N on O's site in amorphous In-Zn oxide (In:Zn = 1:2), at an O site originally bonded to Zn at 1.96 Å, In at 2.22 Å, In at 2.23 Å, In at 2.26 Å by r2SCAN meta-GGA (remark: a learned potential made the glass; not checked against measurements, and a related check on crystals missed; the RPA puts such levels lower in energy; one site in one model) → (−/+) defect level below the bottom of the conduction band 0.68 eV
ordered Hf0.5Zr0.5O2 (Pc), carbon substituting for oxygen, polar orthorhombic phase, Hf and Zr in alternate (001) planes, charge +2, at a 4-fold site of O, C1 symmetry, local vibrational mode: the highest of 2, mainly a stretch of O-C by r2SCAN meta-GGA → fractional contribution of the defect's carbon atom to the kinetic energy of the mode 0.56, fractional contribution to the kinetic energy of the mode from one oxygen atom located 1.47 Å from the defect carbon 0.35, fractional contribution to the kinetic energy of the mode from one oxygen atom located 1.50 Å from the defect carbon 0.04
Y/Nb-substituted SrTiO3 in the perovskite structure (1 Ti-site Y and 1 Ti-site Nb per 8 f.u.), lowest arrangement found, stress-free, space group P1, pseudocubic axes a ≤ b ≤ c by PBEsol on r2SCAN+rVV10 geometries (remark: not checked against measurements) → a-axis Born effective charge averaged over the O atoms -2.81 e, mean oxygen dynamical effective charge along the b axis -2.91 e, mean Z*cc(O) -2.90 e
SiH3N(CH3)2 on (110)-oriented tetragonal MoSi2 with a mixed Mo/Si terminating layer by r2SCAN+rVV10//rev-vdW-DF2 (remark: the same calculation in rev-vdW-DF2 missed its lab check; some starts fell apart, so it may be short-lived) → adsorption energy (negative values indicate binding) -1.90 eV, formation energy w.r.t. CH4(g) + NH3(g) + SiH4(g) + H2(g) -0.04 eV